LDA predicts that a neutral vacancy on the sulfur sublattice in ordered HgTe₀.₂₅S₀.₇₅ (#215) (32-atom simulation cell) has a calculated widest gap in the density of states around E_F of 0.415 eV and a calculated E_LUMO − E_HOMO of 0.415 eV.